Crystal & Space group & System & Method & Adsorption energy of F by a learned potential, on a structure that it relaxed and DFT didn't [eV] \\
\hline
(100) FeTiN₂ surface & Fd3̄m, no. 227 & slab: large & learned potential, on a structure that it relaxed and DFT didn't & -0.85 \\
(0001) Mo₁₃N₁₈ surface & P6̄2m, no. 189 & slab: large & learned potential, on a structure that it relaxed and DFT didn't & 1.12 \\